Computed values

interstitial O near the Al2O3/Al0.25Ga0.75N(0001) interface, 5.4 Å into the Al0.25Ga0.75N from interface 2, the N face, (000-1), of Al0.25Ga0.75N against Al2O3, bonded to 2 Al + 2 Ga at charge +2, bonded to 2 Al + 1 N at charge 0 by HISS (remark: one site in one model; a metastable level in HSE06; includes a wider rearrangement of the stack; the defect moves or rebonds away from this site; the same calculation in HSE06 missed its lab check) -> transition level above valence band of Al0.25Ga0.75N (+2/+1) 1.88 eV, transition level above valence band of Al0.25Ga0.75N (+1/0) 1.71 eV
substitutional Ga on the Si site near the interface of Si3N4 on the polar faces of Al0.25Ga0.75N, 0.8 Å into the amorphous Si3N4 from interface 2, the N face, (000-1), of Al0.25Ga0.75N against Si3N4, at a site bonded to 4 N by hybrid DFT (HSE06) (remark: one site in one model; this method missed its lab check) -> transition level above valence band of Al0.25Ga0.75N (0/-1) 1.03 eV, transition level below conduction band of Al0.25Ga0.75N (0/-1) 2.69 eV, transition level above valence band of amorphous Si3N4 (0/-1) 0.50 eV, transition level below conduction band of amorphous Si3N4 (0/-1) 3.94 eV
•N≡Al2Ga dangling bond with an added F, near the interface of SiO2 on polar-face Al0.25Ga0.75N, 1.0 Å deep in Al0.25Ga0.75N, interface 2, N-face (000-1) Al0.25Ga0.75N/SiO2 by TASK (remark: one site in one model; a lower structure may be missing; the passivant doesn't stay bonded at the defect; the defect moves or rebonds away from this site; the same calculation in HSE06 missed its lab check) -> transition level above valence band of Al0.25Ga0.75N (0/-1) 1.25 eV, transition level above valence band of Al0.25Ga0.75N (-1/-2) 1.84 eV